{"compound": "HCOOH* → HCOO* + H* on EtCp-precovered Ru(10-15) (1.8 EtCp/nm²)", "system": "surface cell area 1.69 nm²", "method": "harmonic transition-state theory on RPBE//rev-vdW-DF2", "remark": "an adsorbed state may be short-lived", "lg(k_fwd/s⁻¹) at 200 °C": 11.1, "lg(k_fwd/s⁻¹) at 300 °C": 11.6, "lg(k_fwd/s⁻¹) at 400 °C": 11.9}
{"compound": "CO2(ads) → CO(ads) + O(ads) on Mo(321) with a preadsorbed CO density of 9.0 nm⁻²", "system": "surface cell area 1.11 nm²", "method": "r²SCAN+rVV10//rev-vdW-DF2", "remark": "the same calculation in rev-vdW-DF2 missed its lab check on clean surfaces' barriers; the surface itself rearranges; the layer rearranges into a lower form than its reference; the layer rearranges into a higher form than its reference, and a lower one may exist; the layer has a lower arrangement that the search missed; the barrier may be far too high, as the path may not begin at the reactant's lowest pose; the search may have missed a lower arrangement of the layer", "ETS − E(separately adsorbed products) [eV]": 1.40}
{"compound": "diamond cubic silicon", "space_group": "Fd-3m, #227", "system": "(S_Si–Ga_Si) defect complex, ground-state configuration in each charge state", "method": "HSE06", "relaxation volume in charge state +1 with the Fermi level at the valence band maximum [Å^3]": 2.9, "relaxation volume at charge +1, Fermi level at the bottom of the conduction band [Å^3]": 0.1, "biaxial strain coefficient of the formation energy ((001) plane, tensile strain positive) in charge state +1, Fermi energy at the valence-band maximum [meV/%]": -22, "strain derivative of the defect formation energy for uniaxial stress along [110] (tensile strain positive), charge state +1, EF at the VBM, minimum over defect orientations [meV/%]": -13, "strain coefficient of the formation energy (tension positive) for uniaxial loading along [110] with free lateral relaxation, most positive over orientations, charge +1, Fermi level at EV [meV/%]": -8}
{"compound": "chlorine-passivated Si0.5Ge0.5(100)-2×1 surface with a single Cl bonded to every dimer atom", "system": "etch step (*Ge)2SiCl2 → the surface without it + SiCl2(g) (SiCl2 leaving; once the site has reacted with 1 Cl2), at the Si that starts bonded to Cl at 2.03, Cl at 2.09, Ge at 2.37 and Ge at 2.43 Å, whose 2.37 Å bond breaks, whose 2.43 Å bond breaks, 1.22 nm² cell", "method": "rev-vdW-DF2//r²SCAN+rVV10", "remark": "r2SCAN+rVV10 missed its lab check on desorption; includes the strain of a crowded layer; one random arrangement of the alloy", "reaction energy to separated products [eV]": 0.99}
{"compound": "second transition state in the aqueous cleavage of the Si-H bond of Si(SiH3)3-H (a cluster model of silicon) by HF", "system": "6 further explicit waters, etchant at 1 mol/L, associative path; at this point: Si-H breaks and H transfer", "method": "B3LYP-D4/C-PCM", "length of the Si–H bond to the leaving group [Å]": 1.933, "imaginary frequency magnitude [1/cm]": 1120}
{"compound": "monoclinic zirconia", "space_group": "P2_1/c, #14", "system": "Ta_Zr, total spin moment of 0 μB in the +1 charge state and 1 μB in the 0 charge state", "method": "DD-r²SCAN", "ε(+1/0) − Ev [eV]": 4.95, "Ec − ε(+1/0) [eV]": 1.06}
{"compound": "Al,Ta co-doped antipolar orthorhombic Pbca HfO2 with 6.25% Al and 6.25% Ta on the cation sites", "system": "polar-phase (001) in-plane lattice, ε∥ = +2%, this phase in its lowest-energy epitaxial orientation, single quasirandom Hf28Al2Ta2O64 supercell", "method": "LDA", "remark": "not checked against measurements", "min(apc, bpc, cpc) [Å]": 4.837, "pseudocubic lattice parameter bpc, with apc ≤ bpc ≤ cpc [Å]": 5.040, "length of the longest pseudocubic cell edge [Å]": 5.282}
{"compound": "zinc-blende GaP", "space_group": "F-43m", "system": "interstitial P, charge 0, Cs symmetry, local vibrational mode: the 3rd highest of 3 found about its light atoms, mostly of atoms other than the defect's P, in a phonon gap", "method": "r2SCAN", "remark": "its lab check passed, but had no case like this", "ν_harm [1/cm]": 299, "harmonic mode frequency ω (64-site supercell, Brillouin zone sampled at one point) [1/cm]": 302}
{"compound": "free-standing single layer of 1T-HfS2 with one adsorbed nickel atom", "method": "HSE06", "remark": "a charge is only barely stable; such values missed their lab check", "ε(+2/+1) − Ev [eV]": 0.13, "Ec − ε(+2/+1) [eV]": 2.05, "ε(+2/+1) vs. vacuum [eV]": -6.92}
{"compound": "vacant O site near the boundary between non-crystalline SiO2 and non-crystalline InGaZnO4", "system": "distance from interface 2 into the amorphous InGaZnO4: 0.7 Å", "method": "HSE06", "remark": "one site in one model; one charge is only metastable; includes a wider rearrangement of the stack; this method missed its lab check", "0/-2 CTL referenced to the VBM of amorphous InGaZnO4 [eV]": 4.11, "-1/-2 CTL referenced to the VBM of amorphous InGaZnO4 [eV]": 3.84}
{"compound": "a single Ti adatom on Cu(110) under 1.5% of biaxial tension", "method": "PBEsol", "remark": "the same calculation in r2SCAN+rVV10 missed its lab check on metal adatoms; the adatom is metastable, as it's lower once it enters or rearranges the surface", "adatom adsorption energy E_ads (gas-phase atom as zero, negative if bound) [eV]": -4.674}
{"compound": "gaseous GeCl(NMe2)", "system": "name: chloro(dimethylamido)germanium", "method": "binary-encounter-Bethe (BEB) theory on G0W0 levels//ωB97X-D3(BJ)", "remark": "not checked against measurements", "total electron impact ionisation cross-section at 10 eV [Å²]": 0.150, "total electron impact ionisation cross-section at 12 eV [Å²]": 0.933, "total electron impact ionisation cross-section at 15 eV [Å²]": 2.82, "total electron impact ionisation cross-section at 20 eV [Å²]": 6.45, "total electron impact ionisation cross-section at 30 eV [Å²]": 11.4, "total electron impact ionisation cross-section at 50 eV [Å²]": 15.1}
{"compound": "low quartz (silica)", "system": "(S_O–C_O) defect complex, ground-state configuration in each charge state", "method": "HSE06", "remark": "the supercell may bias an open shell's anisotropy; not checked against measurements", "hydrostatic strain-induced shift in formation energy for charge state q = +1 at ΔV/V = -1.5%, with EF at the valence band maximum [meV]": 2, "hydrostatic strain-induced shift in formation energy for charge state q = +1 at ΔV/V = +1.5%, with EF at the valence band maximum [meV]": 13, "strain-induced shift in formation energy under -2% in-plane biaxial strain on (001), q = +1, EF = E_VBM [meV]": -56, "strain-induced shift in formation energy under +2% in-plane biaxial strain on (001), q = +1, EF = E_VBM [meV]": 137, "E_form(ε = -1%) − E_form(ε = 0), uniaxial σ ∥ [100], q = +1, EF = EV, lowest-energy orientation [meV]": -45, "E_form(ε = +1%) − E_form(ε = 0), uniaxial σ ∥ [100], q = +1, EF = EV, lowest-energy orientation [meV]": -11}
{"compound": "antipolar orthorhombic (Pbca) Hf0.5Zr0.5O2 with Y on 6.25% of the cation sites and Ta on 6.25% of the cation sites", "system": "clamped to the polar phase's (001) plane at +2% biaxial strain, in its own lowest orientation, one quasi-random Hf14Zr14Y2Ta2O64 cell", "method": "LDA", "remark": "not checked against measurements", "min(apc, bpc, cpc) [Å]": 4.896, "pseudocubic lattice parameter bpc, with apc ≤ bpc ≤ cpc [Å]": 5.107, "length of the longest pseudocubic cell edge [Å]": 5.306}
{"compound": "V_Si near the HfO2/Si(001) interface", "system": "4.6 Å into the Si from interface 2, the lower (001) face of Si against HfO2, at a site bonded to 4 Si", "method": "HSE06", "remark": "one site in one model; this method missed its lab check", "effective Hubbard correlation energy U of the defect at charge +1 [eV]": 0.00}
{"compound": "B substituting for Si at the coincidence interface of C54 TiSi2(001) with bcc Ta(110)", "system": "one solute atom per 1.18 nm², matched at 6:15 surface cells, rotated by 10.7°, Ta strained by 1.6% and 0.2%, with a the shortest axis and c the longest", "method": "r2SCAN", "remark": "this method missed its lab check; an idealized interface, with no sites tried inside the Ta; may depend strongly on the coverage; the conductor would break within itself first", "Rice-Wang change in work of separation per solute atom, solute on the TiSi2 fracture surface (negative if embrittling) [eV]": -0.35, "change in interfacial work of separation ΔW_sep per area, solute on the TiSi2 side after fracture [J/m^2]": -0.05}
{"compound": "O vacancy with Mg in place of Hf beside it near the interface of amorphous HfO2 on amorphous SiO2", "system": "distance from interface 1 into the amorphous HfO2: 1.2 Å", "method": "HSE06", "remark": "one site in one model; this method missed its lab check", "one third of the trace of the 177Hf hyperfine tensor A, atom with the most spin, charge state -1 [MHz]": 124.4}
{"compound": "rearranged form of amorphous Al2O3 with F, then modified (O replaced by 2 F: 0.9 per nm²)", "system": "recoil ejection of AlF from the surface, Al at z_top − 3.95 Å (z_top = highest atom), AlF kicked as one unit along the outward normal with its shared ligands, bonded to the surface via 3 Al-O, 1 Al-F and 1 F-Al, A = 1.11 nm², T = 0 K, 27.5 eV recoil, single trajectory", "method": "r²SCAN molecular dynamics", "remark": "a learned potential made the glass", "surface-normal KE of AlF at 56.03 fs [eV]": 3.86, "surface-normal KE of AlF at 69.13 fs [eV]": 3.23, "surface-normal KE of AlF at 82.38 fs [eV]": 2.75, "surface-normal KE of AlF at 97.37 fs [eV]": 2.42, "surface-normal KE of AlF at 114.3 fs [eV]": 2.21}
{"compound": "first transition state in the aqueous cleavage of the Si-O bond of Si(CH2CH2CF3)(CH3)2-OSiH3 (a cluster model of a silylated oxide or low-k film) by acid hydrolysis with H3O⁺", "system": "3 further explicit waters, etchant at 1 mol/L, associative path; at this point: Si-O forms and H transfer", "method": "ωB97M-V/SMD//B3LYP-D4", "Wiberg bond index (WBI) for the Si-O bond to the departing group": 0.43, "IAO charge on the central Si atom [e]": 1.50, "intrinsic atomic orbital (IAO) charge of the departing oxygen [e]": -0.85, "Wiberg bond order of the Si–O bond being formed": 0.23}
{"compound": "HfO2:Sr (6.25 cat%) in the monoclinic P21/c phase with compensating V_O on 3.12% of sites", "system": "polar-phase (001) in-plane lattice, ε∥ = -2%, this phase in its lowest-energy epitaxial orientation, single quasirandom Hf30Sr2O62 supercell", "method": "r2SCAN", "remark": "not checked against measurements", "energy referenced to the polar Pca21 film [meV per formula unit]": -5.6}
{"compound": "IrSi", "space_group": "Pnma", "system": "Ir vacancy", "method": "r²SCAN + transition-state theory with r²SCAN vibrations", "remark": "this method missed its lab check on diffusion in compounds; the perfect crystal would probably distort at 0 K; a lower path may exist; the crystal distorts easily, so it may depend on the cell; an unusually small prefactor, for which the harmonic approximation is untested", "log10 of the defect diffusion coefficient along the c axis in cm²/s at 300 °C": -30.0}
{"compound": "bare Pt(111) substrate", "system": "ordered monolayer of the carboxylic acid C7H5F9O2 (R-COOH → RCOO* + ½ H2, R = 1H,1H,2H,2H-perfluorohexyl), 2.5 × 10¹⁴ molecules/cm², 1 per cell", "method": "optB88-vdW on rev-vdW-DF2 geometries", "remark": "this kind of calculation missed its lab check; such changes were mostly too negative; noisy by about 0.05 eV", "work function shift relative to the uncoated surface [eV]": -0.12}
{"compound": "excess Tl atom in non-crystalline Al2O3", "system": "q = +1, EF = Eg/2 above the VBM, average of the lowest-energy sites of all cells", "method": "DD-PBE0 on r²SCAN geometries", "remark": "not checked against measurements; a learned potential made the glass; the glass settled further in some cells", "E_sol (ref. free Tl atom) [eV]": -1.28}
{"compound": "tetragonal titanium aluminide", "space_group": "P4/mmm, #123", "system": "Br_i, lowest-energy configuration, first shell of Br: 2 Al + 4 Ti, host Al no longer on lattice sites, Br chemical potential from Br2 gas", "method": "r²SCAN+rVV10 on rescaled r²SCAN geometries", "remark": "not checked against measurements; run without spin, though r2SCAN would give the crystal moments", "solution energy E_sol excluding zero-point energy [eV]": 3.76, "solution energy with zero-point vibrational energy (ZPVE) evaluated at the r2SCAN level [eV]": 3.80}